Computed values

compound & space group & method & result \\
\hline
CaAsO2I & P21/m & r2SCAN shifted to the HSE06 gap & onset of direct absorption at 1 per μm 4.35 eV; calculated onset above band gap 0.46 eV; onset of direct absorption at 10 per μm 4.56 eV; direct absorption at 589 nm 0.00 per μm; efficiency of an ideal solar cell 0.5 μm thick by direct absorption 0.0 % \\
ScPdZnGa & F-43m & r2SCAN meta-GGA & interband ε2 (0.5 eV) 21; interband ε2 (0.75 eV) 17; interband ε2 (1 eV) 14; interband ε2 (1.25 eV) 30; interband ε2 (1.5 eV) 46; interband ε2 (2 eV) 16 \\
monoclinic ordered SnSe0.5S1.5 & Pm & r2SCAN+rVV10 & bulk modulus 34 GPa \\
Sr2CaPd4Sn3 & P-4m2 & r2SCAN meta-GGA & mean Bader charge (Sr) 1.42 e; mean Bader charge (Ca) 1.31 e; mean Bader charge (Pd) -0.99 e; mean Bader charge (Sn) -0.06 e \\